Computed values

At the r2SCAN + T-matrix and Boltzmann transport level, La replacing B in cubic BP (RTA at T = 300 K, 1×10²⁰ cm⁻³ neutral defects, La displaced from the lattice site after relaxation) (remark: this method missed its lab check; rough, as an atom is too loosely held to be harmonic) shows a frequency below which phonons contribute 50% of κ_L of 6.3 THz and a phonon mean free path (MFP) at which cumulative κ reaches 50% of the total of 60 nm.
At the r2SCAN + T-matrix and Boltzmann transport level, interstitial Fe in 4H-SiC (4H structure, charge state -2, defect density 1e20 cm^-3, 300 K, BTE-RTA, electron-phonon scattering not included) (remark: this method missed its lab check on dopants that give free carriers; the defect's scattering is probably a little low) shows a frequency below which phonons contribute 50% of κ_L of 2.6 THz and a phonon mean free path (MFP) at which cumulative κ reaches 50% of the total of 1400 nm.
At the r2SCAN + T-matrix and Boltzmann transport level, Sb replacing Al in α-Al2O3 (neutral defects, 1 × 10²⁰ cm⁻³, 300 K, RTA) (remark: this method missed its lab check; may not be converged in the phonon mesh) shows a frequency below which phonons contribute 50% of κ_L of 5.0 THz and a phonon mean free path (MFP) at which cumulative κ reaches 50% of the total of 36 nm.
At the r2SCAN + T-matrix and Boltzmann transport level, Bi at a substitutional site in Ge (charge state +1, free-carrier scattering neglected, defect concentration 1 × 10²⁰ cm⁻³, T = 300 K, RTA) (remark: this method missed its lab check on dopants that give free carriers) shows a frequency below which phonons contribute 50% of κ_L of 1.1 THz and a phonon mean free path (MFP) at which cumulative κ reaches 50% of the total of 520 nm.
At the PBEsol (partly with r2SCAN force constants) + Boltzmann transport (3- and 4-phonon and isotope scattering) level, corundum-type Ga2O3 (RTA solution of the Boltzmann transport equation at 300 K) shows a frequency below which phonons contribute 10% of κ_L of 0.95 THz, a frequency below which phonons contribute 50% of κ_L of 2.5 THz and a frequency below which phonons contribute 90% of κ_L of 7.0 THz.
According to r2SCAN + T-matrix and Boltzmann transport, interstitial Fe in cubic In2O3 (within the relaxation time approximation at 300 K, 1 × 10^20 defects per cm^3, each with charge +2 and 4 unpaired electrons, no scattering by free carriers) (remark: this method missed its lab check on dopants that give free carriers; the defect's scattering is probably a little low; leaves out scattering by the defect's spin or reorientation; may not be converged in the phonon mesh; rough, as an atom is too loosely held to be harmonic) has a frequency below which phonons contribute 50% of κ_L of 1.2 THz and a phonon mean free path (MFP) at which cumulative κ reaches 50% of the total of 96 nm.
At the r2SCAN + T-matrix and Boltzmann transport level, interstitial B in AlN (charge state +1, free-carrier scattering neglected, defect concentration 1 × 10²⁰ cm⁻³, T = 300 K, RTA) (remark: this method missed its lab check on dopants that give free carriers; the defect's scattering is probably a little low) shows a frequency below which phonons contribute 50% of κ_L of 3.1 THz and a phonon mean free path (MFP) at which cumulative κ reaches 50% of the total of 650 nm.
At the HSE06 (partly with r2SCAN force constants) + T-matrix and Boltzmann transport level, interstitial Fe in diamond (C) (charge state +1, 1 unpaired electron, free-carrier scattering neglected, defect concentration 1 × 10²⁰ cm⁻³, T = 300 K, RTA) (remark: the same calculation in r2SCAN missed its lab check on dopants that give free carriers; leaves out scattering by the defect's spin or reorientation; from a small supercell, whose images affect the defect strongly) shows a frequency below which phonons contribute 50% of κ_L of 3.3 THz and a phonon mean free path (MFP) at which cumulative κ reaches 50% of the total of 1500 nm.
At the HSE06 (partly with r2SCAN force constants) + T-matrix and Boltzmann transport level, Sb replacing B in c-BN (neutral defects, 1 × 10²⁰ cm⁻³, 300 K, RTA) (remark: the same calculation in r2SCAN missed its lab check; from a small supercell, whose images affect the defect strongly) shows a frequency below which phonons contribute 50% of κ_L of 11 THz and a phonon mean free path (MFP) at which cumulative κ reaches 50% of the total of 61 nm.
At the r2SCAN + T-matrix and Boltzmann transport level, interstitial P in MgO (space group Fm-3m) (charge +3, no free-carrier scattering, 1e20 defects/cm³, 300 K, relaxation-time approximation) (remark: this method missed its lab check on dopants that give free carriers; the defect's scattering is probably a little low) shows a frequency below which phonons contribute 50% of κ_L of 4.8 THz and a phonon mean free path (MFP) at which cumulative κ reaches 50% of the total of 22 nm.
According to PBEsol (partly with r2SCAN force constants) + T-matrix and Boltzmann transport, Ta replacing Al in zinc-blende AlP (space group F-43m, #216) (neutral defect with 2 unpaired electrons, concentration 1 × 10²⁰ cm⁻³, T = 300 K, RTA) (remark: the same calculation in r2SCAN missed its lab check; leaves out scattering by the defect's spin or reorientation) has a frequency below which phonons contribute 50% of κ_L of 3.6 THz and a phonon mean free path (MFP) at which cumulative κ reaches 50% of the total of 65 nm.
According to HSE06 (partly with r2SCAN force constants) + T-matrix and Boltzmann transport, interstitial Na in GaAs (charge state +1, free-carrier scattering neglected, defect concentration 1 × 10²⁰ cm⁻³, T = 300 K, RTA) (remark: the same calculation in r2SCAN missed its lab check on dopants that give free carriers; the defect's scattering is probably a little low) has a frequency below which phonons contribute 50% of κ_L of 1.5 THz and a phonon mean free path (MFP) at which cumulative κ reaches 50% of the total of 300 nm.
At the HSE06 (partly with r2SCAN force constants) + T-matrix and Boltzmann transport level, Zn replacing Ga in GaN (charge state -1, free-carrier scattering neglected, defect concentration 1 × 10²⁰ cm⁻³, T = 300 K, RTA) (remark: the same calculation in r2SCAN missed its lab check on dopants that give free carriers; the defect's scattering is probably a little low) shows a frequency below which phonons contribute 50% of κ_L of 2.7 THz and a phonon mean free path (MFP) at which cumulative κ reaches 50% of the total of 630 nm.
According to PBEsol (partly with r2SCAN force constants) + T-matrix and Boltzmann transport, interstitial P in cubic BAs (charge state -1, free-carrier scattering neglected, defect concentration 1 × 10²⁰ cm⁻³, T = 300 K, RTA) (remark: the same calculation in r2SCAN missed its lab check on dopants that give free carriers; from a small supercell, whose images affect the defect strongly) has a frequency below which phonons contribute 50% of κ_L of 1.8 THz and a phonon mean free path (MFP) at which cumulative κ reaches 50% of the total of 760 nm.
According to r2SCAN + T-matrix and Boltzmann transport, a vacancy on the Ge sublattice of zinc-blende Ge0.5Si0.5 (ordered structure, +2 charge state, defect concentration 1×10²⁰ cm⁻³, 300 K, RTA, electron-phonon scattering neglected) (remark: this method missed its lab check on dopants that give free carriers; the real, disordered material conducts heat much less well; a lower structure may have been missed; this charge state may not be the stable one; rough, as an atom is too loosely held to be harmonic; sensitive to a small gap between the defect's levels) has a frequency below which phonons contribute 50% of κ_L of 1.1 THz and a phonon mean free path (MFP) at which cumulative κ reaches 50% of the total of 450 nm.
At the r2SCAN + T-matrix and Boltzmann transport level, Hf replacing In in InP (charge state +1, free-carrier scattering neglected, defect concentration 1 × 10²⁰ cm⁻³, T = 300 K, RTA) (remark: this method missed its lab check on dopants that give free carriers; the defect's scattering is probably a little low) shows a frequency below which phonons contribute 50% of κ_L of 1.3 THz and a phonon mean free path (MFP) at which cumulative κ reaches 50% of the total of 310 nm.
At the HSE06 (partly with r2SCAN force constants) + T-matrix and Boltzmann transport level, interstitial Fe in AlAs (neutral defect with 2 unpaired electrons, concentration 1 × 10²⁰ cm⁻³, T = 300 K, RTA) (remark: the same calculation in r2SCAN missed its lab check; leaves out scattering by the defect's spin or reorientation) shows a frequency below which phonons contribute 50% of κ_L of 1.9 THz and a phonon mean free path (MFP) at which cumulative κ reaches 50% of the total of 270 nm.
At the HSE06 (partly with r2SCAN force constants) + T-matrix and Boltzmann transport level, vanadium replacing Ga in GaP (neutral defect with 2 unpaired electrons, concentration 1 × 10²⁰ cm⁻³, T = 300 K, RTA) (remark: the same calculation in r2SCAN missed its lab check; leaves out scattering by the defect's spin or reorientation; from a small supercell, whose images affect the defect strongly) shows a frequency below which phonons contribute 50% of κ_L of 1.9 THz and a phonon mean free path (MFP) at which cumulative κ reaches 50% of the total of 620 nm.